First-principles data

Task: estimate the SevenNet-0+D3(BJ) (machine-learned potential) result for HfZr<sub>3</sub>S<sub>2</sub>Se<sub>6</sub> (Pm, No. 6).
Answer: lowest zone-centre optic mode frequency (negative when imaginary) 24.18 cm⁻¹

Task: estimate the SevenNet-0 (machine-learned potential) result for MgIn<sub>3</sub> intermetallic (Cmmm, No. 65) (remark: doubtful: it relaxed to a cell whose proportions differ from the given one's by over 8%).
Answer: lowest zone-centre optic mode frequency (negative when imaginary) 28.29 cm⁻¹

Q: What does PET-OMAD-S (machine-learned potential) give for cubic K<sub>3</sub>Sb (Fm-3m, No. 225)?
A: The lowest zone-centre optic mode frequency (negative when imaginary) is 59.78 cm⁻¹.

Q: What does SevenNet-l3i5 (machine-learned potential) give for CaPd<sub>2</sub>As<sub>2</sub> (calcium palladium arsenide) (I4/mmm, No. 139) (+3% (001) biaxial strain, out-of-plane dimension fixed)?
A: The lowest zone-centre optic mode frequency (negative when imaginary) is -36.40 cm⁻¹.

Task: estimate the DFT-PBEsol result for Sn<sub>3</sub>Se<sub>2</sub>Te (P-3m1, No. 164) (+0.75% (0001) biaxial strain).
Answer: lowest zone-centre optic mode frequency (negative when imaginary) 24.72 cm⁻¹

Q: What does DFT-r2SCAN give for Ga3AsSb2 (I-4m2) (-2.4% uniaxial strain along [001]) (remark: doubtful: the differences between the cells may be largely numerical noise or rounding)?
A: The lowest zone-centre optic mode frequency (negative when imaginary) is 45.63 cm⁻¹.

Q: What does DFT-PBE give for Cs<sub>2</sub>PdCl<sub>4</sub> (cesium palladium chloride) (P4/mmm, No. 123) (lattice fixed to that of Tl<sub>2</sub>PdCl<sub>4</sub>)?
A: The lowest zone-centre optic mode frequency (negative when imaginary) is 65.44 cm⁻¹.

Task: estimate the PET-MAD-S 1.6 (machine-learned potential) result for TaGeC2 (P63mc).
Answer: lowest zone-centre optic mode frequency (negative when imaginary) 65.36 cm⁻¹

Task: estimate the PBE+D3(BJ) result for wurtzite InN (P63mc) (at 4.5 GPa).
Answer: lowest zone-centre optic mode frequency (negative when imaginary) 79.51 cm⁻¹

Task: estimate the MACE-MPA-0 (machine-learned potential) result for La2CoZrO6 (P4/mmm).
Answer: lowest zone-centre optic mode frequency (negative when imaginary) -160.4 cm⁻¹

Q: What does DFT-PBEsol give for In<sub>2</sub>GaSb<sub>3</sub> (indium gallium antimonide) (I-4m2, No. 119)?
A: The lowest zone-centre optic mode frequency (negative when imaginary) is 32.91 cm⁻¹.

Task: estimate the MACE-MPA-0 (machine-learned potential) result for D019 Ti<sub>3</sub>Al.
Answer: lowest zone-centre optic mode frequency (negative when imaginary) 125.3 cm⁻¹